Simulation summary

[RPA, on RPBE's structures] PdAg3 (#221), (111) face, sites: 1: adsorption energy ΔE_ads of O at the random-phase approximation (RPA) level = 1.79 eV, RPA adsorption energy of OH = 0.45 eV, adsorption energy difference (O minus OH) in the random phase approximation = 1.34 eV
[RPA, on RPBE's structures] B1 hafnium(IV) carbide, (100) face, sites: 1: adsorption energy ΔE_ads of O at the random-phase approximation (RPA) level = -0.09 eV
[RPA, on RPBE's structures] RhB (P63/mmc), (10-12) surface, sites: 1: adsorption energy ΔE_ads of O at the random-phase approximation (RPA) level = -0.68 eV, RPA adsorption energy of OH = -1.02 eV, adsorption energy difference (O minus OH) in the random phase approximation = 0.34 eV
[RPA, on RPBE's structures] Pd5GaAs (#123), (112) face, sites: 1: adsorption energy ΔE_ads of O at the random-phase approximation (RPA) level = 0.85 eV
[RPA, on RPBE's structures] Nb5As2Se2 (#12), (10-1) face, sites: 1: adsorption energy ΔE_ads of O at the random-phase approximation (RPA) level = -0.73 eV
[the study of adsorption in the RPA (on RPBE's orbitals and r2SCAN's structures)] Sr2C3 (#12), (010) face, sites: 1: adsorption energy ΔE_ads of O at the random-phase approximation (RPA) level = -0.39 eV, adsorption energy ΔE_ads of S at the random-phase approximation (RPA) level = -1.65 eV, adsorption energy difference (O minus S) in the random phase approximation = 1.26 eV
[RPA, on RPBE's structures] Pt8Cu3Ag5 (#166), (0001) face, sites: 1: adsorption energy ΔE_ads of O at the random-phase approximation (RPA) level = 1.29 eV, RPA adsorption energy of OH = 0.78 eV, adsorption energy difference (O minus OH) in the random phase approximation = 0.51 eV
[RPA, on RPBE's structures] pyrite-type palladium diarsenide, (100) face, sites: 1: adsorption energy ΔE_ads of O at the random-phase approximation (RPA) level = 1.28 eV, RPA adsorption energy of CO = -0.15 eV, adsorption energy difference (O minus CO) in the random phase approximation = 1.43 eV